Calculated properties

Sr4GeSI2 (P2/m) | r2SCAN+rVV10 (remark: doubtful: the gap is so narrow that the bands may be inverted) | hole effective mass m_h* harmonically averaged over directions 0.385 m_e
ZnCN2 (R-3m) | vdW-DF3-opt1 (remark: doubtful) | hole effective mass m_h* harmonically averaged over directions 0.868 m_e
NaAgO2 (C2/c) | r2SCAN+D4 | hole effective mass m_h* harmonically averaged over directions 2.533 m_e
Li4BaP2 (R-3m) | DFT-PBEsol | hole effective mass m_h* harmonically averaged over directions 0.477 m_e | Hill shear modulus 32.85 GPa | modulus of elasticity (Hill average) 78.09 GPa | single-crystal elastic constant C11 94.34 GPa | single-crystal elastic constant C12 18.23 GPa
In3Al4P6As (R3m) | DFT-PBEsol | hole effective mass m_h* harmonically averaged over directions 0.296 m_e
Cu2SOH2 (Pmn21) | DFT-r2SCAN (remark: doubtful) | hole effective mass m_h* harmonically averaged over directions 1.051 m_e
LaFI2 (P63/mmc) | DFT (LDA) | hole effective mass m_h* harmonically averaged over directions 0.736 m_e
K2SnWO6 (Fm-3m) | DFT (LDA) (remark: doubtful) | hole effective mass m_h* harmonically averaged over directions 1.352 m_e
Ga3AlBAs5 (Imm2) | rev-vdW-DF2 | hole effective mass m_h* harmonically averaged over directions 0.087 m_e
MgAlInS4 (P222) | DFT-PBEsol | hole effective mass m_h* harmonically averaged over directions 1.217 m_e | Hill shear modulus 18.90 GPa | modulus of elasticity (Hill average) 49.28 GPa | ω_max(Γ) of the simulation cell 456.7 cm-1 | mixing energy relative to MgIn2S4 and MgAl2S4 in the P-42m structure -4.671 meV atom⁻¹ | Voigt-Reuss-Hill Poisson ratio ν_VRH 0.303
In2Ga5As7 (R3m) | DFT-r2SCAN (remark: doubtful: the gap is so narrow that the bands may be inverted) | hole effective mass m_h* harmonically averaged over directions 0.103 m_e
Al2S2Se (Immm) | mTASK | hole effective mass m_h* harmonically averaged over directions 0.552 m_e